Crystal, Symmetry, System, Method, Energy relative to the C2 ordering with 73% unlike pairs [meV/atom]
Cs2Mg2Zn6As3P3, C2, C2 atomic arrangement with 67% mixed pairs, r2SCAN meta-GGA, -0.024